Computed values

a free-standing (001) film of 6 cation layers cut from antipolar orthorhombic (Pbca) ZrO2, indexed on a 10.1 × 5.3 × 5.1 Å cell, bare, doped with 2 Gd for Zr and 1 O vacancy per 53 Å² cell, dopants in the middle layers by r2SCAN+rVV10 (remark: not checked against measurements; the doped film is only metastable) => avg. effective CN of Gd 7.05, average Gd bond length 2.316 Å, average Bader charge on the gadolinium atoms 2.12 e, shortest interatomic distance d(Gd–Gd) 4.85 Å, minimum Gd–oxygen vacancy separation 3.28 Å, average bond vector change in regions remote from the dopants 0.14 Å